[r²SCAN] CoMnAs [Pnma, no. 62]: largest atomic moment = 3.69 μB, magnetisation = 0.90 T, size of the spin polarisation at Fermi level = 7 %, lead of parallel spins over the best other order = 31 meV per magnetic atom
[r²SCAN] TiLi2P2 [P-3m1, no. 164]: density = 2.65 g/cm³, energy above competing phases = 69 meV/atom, cohesive energy = 3.82 eV/atom, states at Fermi level = 0.15 per eV per atom
[HSE06] AuKO2 [Cmcm, no. 63] (remark: without LO-TO splitting): highest zone-center phonon frequency = 636 cm-1
[PBEsol, harmonic] PtRh2 [Pnma, no. 62], element: Pt: lowest optical phonon at Γ (negative if imaginary) by PBEsol = 90 cm⁻¹, highest phonon at Γ without the LO shift by PBEsol = 228 cm⁻¹, lowest phonon among the waves that double the cell (negative if imaginary) by PBEsol = 53 cm⁻¹, most imaginary phonon (negative, or 0 if there is none) by PBEsol = 0 cm⁻¹, top of the phonon spectrum by PBEsol = 239 cm⁻¹, mean phonon frequency by PBEsol = 161 cm⁻¹